Computed values

crystal & space group & functional & result \\
\hline
Au2 Mg1 Sn1 & Pm & DFT (r2SCAN) & imaginary part of the dielectric constant due to interband transitions at 3 eV 7.6; imaginary part of the dielectric constant due to interband transitions at 5 eV 4.0 \\
Y2ScSe3 & Immm & DFT (r2SCAN) & imaginary part of the dielectric constant due to interband transitions at 0.5 eV 13; imaginary part of the dielectric constant due to interband transitions at 0.75 eV 4.6; imaginary part of the dielectric constant due to interband transitions at 1 eV 2.9; imaginary part of the dielectric constant due to interband transitions at 1.25 eV 2.4; imaginary part of the dielectric constant due to interband transitions at 1.5 eV 2.4; imaginary part of the dielectric constant due to interband transitions at 2 eV 2.6 \\
Mg1 Pd3 Sc4 & P4/mmm & DFT (r2SCAN) & imaginary part of the dielectric constant due to interband transitions at 3 eV 7.1; imaginary part of the dielectric constant due to interband transitions at 5 eV 12 \\
As2 La1 & Cmce & r2SCAN+rVV10 & imaginary part of the dielectric constant due to interband transitions at 3 eV 8.3; imaginary part of the dielectric constant due to interband transitions at 5 eV 11 \\
SrMg6Cu2 & P4/mmm & DFT (r2SCAN) & imaginary part of the dielectric constant due to interband transitions at 0.5 eV 101; imaginary part of the dielectric constant due to interband transitions at 0.75 eV 47; imaginary part of the dielectric constant due to interband transitions at 1 eV 38; imaginary part of the dielectric constant due to interband transitions at 1.25 eV 19; imaginary part of the dielectric constant due to interband transitions at 1.5 eV 14; imaginary part of the dielectric constant due to interband transitions at 2 eV 11 \\
NdNi2As2 & I4/mmm & DFT (r2SCAN) & imaginary part of the dielectric constant due to interband transitions at 0.5 eV 44; imaginary part of the dielectric constant due to interband transitions at 0.75 eV 39; imaginary part of the dielectric constant due to interband transitions at 1 eV 33; imaginary part of the dielectric constant due to interband transitions at 1.25 eV 21; imaginary part of the dielectric constant due to interband transitions at 1.5 eV 20; imaginary part of the dielectric constant due to interband transitions at 2 eV 13 \\
Ca3 Ge4 Zn2 & C2/m & DFT (r2SCAN) & imaginary part of the dielectric constant due to interband transitions at 0.5 eV 12; imaginary part of the dielectric constant due to interband transitions at 0.75 eV 9.8; imaginary part of the dielectric constant due to interband transitions at 1 eV 9.6; imaginary part of the dielectric constant due to interband transitions at 1.25 eV 13; imaginary part of the dielectric constant due to interband transitions at 1.5 eV 14; imaginary part of the dielectric constant due to interband transitions at 2 eV 19 \\
Y3ThRu4 & R-3m & DFT (r2SCAN) & imaginary part of the dielectric constant due to interband transitions at 3 eV 14; imaginary part of the dielectric constant due to interband transitions at 5 eV 11 \\
Ag1 Ga2 Mg1 & C2/c & DFT (r2SCAN) & imaginary part of the dielectric constant due to interband transitions at 3 eV 10; imaginary part of the dielectric constant due to interband transitions at 5 eV 2.3 \\
Ni2 Sc1 Zr1 & Amm2 & DFT (r2SCAN) & imaginary part of the dielectric constant due to interband transitions at 0.5 eV 81; imaginary part of the dielectric constant due to interband transitions at 0.75 eV 55; imaginary part of the dielectric constant due to interband transitions at 1 eV 32; imaginary part of the dielectric constant due to interband transitions at 1.25 eV 24; imaginary part of the dielectric constant due to interband transitions at 1.5 eV 23; imaginary part of the dielectric constant due to interband transitions at 2 eV 22 \\
Cu5 Pd12 Sr2 & R-3m & DFT (r2SCAN) & imaginary part of the dielectric constant due to interband transitions at 0.5 eV 82; imaginary part of the dielectric constant due to interband transitions at 0.75 eV 49; imaginary part of the dielectric constant due to interband transitions at 1 eV 37; imaginary part of the dielectric constant due to interband transitions at 1.25 eV 26; imaginary part of the dielectric constant due to interband transitions at 1.5 eV 21; imaginary part of the dielectric constant due to interband transitions at 2 eV 15 \\
Ge2 Ni1 Si1 Sr1 & I4mm & DFT (r2SCAN) & imaginary part of the dielectric constant due to interband transitions at 0.5 eV 45; imaginary part of the dielectric constant due to interband transitions at 0.75 eV 32; imaginary part of the dielectric constant due to interband transitions at 1 eV 43; imaginary part of the dielectric constant due to interband transitions at 1.25 eV 21; imaginary part of the dielectric constant due to interband transitions at 1.5 eV 16; imaginary part of the dielectric constant due to interband transitions at 2 eV 15 \\
Mg4 Pd3 Rh1 & R-3m & DFT (r2SCAN) & imaginary part of the dielectric constant due to interband transitions at 3 eV 7.6; imaginary part of the dielectric constant due to interband transitions at 5 eV 4.4 \\
ordered Hf0.5Ti0.5Au2 & P4/mmm & DFT (r2SCAN) & imaginary part of the dielectric constant due to interband transitions at 0.5 eV 20; imaginary part of the dielectric constant due to interband transitions at 0.75 eV 30; imaginary part of the dielectric constant due to interband transitions at 1 eV 24; imaginary part of the dielectric constant due to interband transitions at 1.25 eV 19; imaginary part of the dielectric constant due to interband transitions at 1.5 eV 18; imaginary part of the dielectric constant due to interband transitions at 2 eV 20 \\
SrMg9Al2 & I41/amd & DFT (r2SCAN) & imaginary part of the dielectric constant due to interband transitions at 0.5 eV 89; imaginary part of the dielectric constant due to interband transitions at 0.75 eV 81; imaginary part of the dielectric constant due to interband transitions at 1 eV 76; imaginary part of the dielectric constant due to interband transitions at 1.25 eV 60; imaginary part of the dielectric constant due to interband transitions at 1.5 eV 43; imaginary part of the dielectric constant due to interband transitions at 2 eV 23 \\
In1 Ru3 Ta2 & P4/mmm & DFT (r2SCAN) & imaginary part of the dielectric constant due to interband transitions at 3 eV 24; imaginary part of the dielectric constant due to interband transitions at 5 eV 14 \\
Al5 Pd1 Pt1 Sr1 & Imm2 & DFT (r2SCAN) & imaginary part of the dielectric constant due to interband transitions at 3 eV 13; imaginary part of the dielectric constant due to interband transitions at 5 eV 6.4 \\
Ti3NbIn2N2 & P3m1 & DFT (r2SCAN) & imaginary part of the dielectric constant due to interband transitions at 0.5 eV 50; imaginary part of the dielectric constant due to interband transitions at 0.75 eV 32; imaginary part of the dielectric constant due to interband transitions at 1 eV 30; imaginary part of the dielectric constant due to interband transitions at 1.25 eV 24; imaginary part of the dielectric constant due to interband transitions at 1.5 eV 20; imaginary part of the dielectric constant due to interband transitions at 2 eV 23 \\
CoPd2Pt & P4mm & DFT (r2SCAN) & imaginary part of the dielectric constant due to interband transitions at 3 eV 11; imaginary part of the dielectric constant due to interband transitions at 5 eV 5.1 \\
Cd1 Hf2 & I4/mmm & DFT (r2SCAN) & imaginary part of the dielectric constant due to interband transitions at 0.5 eV 42; imaginary part of the dielectric constant due to interband transitions at 0.75 eV 42; imaginary part of the dielectric constant due to interband transitions at 1 eV 35; imaginary part of the dielectric constant due to interband transitions at 1.25 eV 26; imaginary part of the dielectric constant due to interband transitions at 1.5 eV 28; imaginary part of the dielectric constant due to interband transitions at 2 eV 25 \\
SrIrGe & P213 & DFT (r2SCAN) & imaginary part of the dielectric constant due to interband transitions at 3 eV 9.5; imaginary part of the dielectric constant due to interband transitions at 5 eV 5.7 \\
Pt1 Si1 Yb1 & Pnma & DFT (r2SCAN) & imaginary part of the dielectric constant due to interband transitions at 0.5 eV 73; imaginary part of the dielectric constant due to interband transitions at 0.75 eV 55; imaginary part of the dielectric constant due to interband transitions at 1 eV 42; imaginary part of the dielectric constant due to interband transitions at 1.25 eV 23; imaginary part of the dielectric constant due to interband transitions at 1.5 eV 17; imaginary part of the dielectric constant due to interband transitions at 2 eV 12 \\
Ge2 Ir1 La1 Pd1 & P4/nmm & DFT (r2SCAN) & imaginary part of the dielectric constant due to interband transitions at 0.5 eV 56; imaginary part of the dielectric constant due to interband transitions at 0.75 eV 55; imaginary part of the dielectric constant due to interband transitions at 1 eV 45; imaginary part of the dielectric constant due to interband transitions at 1.25 eV 30; imaginary part of the dielectric constant due to interband transitions at 1.5 eV 18; imaginary part of the dielectric constant due to interband transitions at 2 eV 9.5 \\
Ag1 O2 Y2 & I4/mmm & DFT (r2SCAN) & imaginary part of the dielectric constant due to interband transitions at 0.5 eV 13; imaginary part of the dielectric constant due to interband transitions at 0.75 eV 9.2; imaginary part of the dielectric constant due to interband transitions at 1 eV 3.5; imaginary part of the dielectric constant due to interband transitions at 1.25 eV 1.8; imaginary part of the dielectric constant due to interband transitions at 1.5 eV 2.1; imaginary part of the dielectric constant due to interband transitions at 2 eV 2.0 \\